Calculated properties

AuAg (Pmma), (110) surface plane, 12.2 Å thick layer by HSE06 hybrid DFT (remark: doubtful: it includes the strain energy of another functional's geometry) → surface energy 0.96 J/m2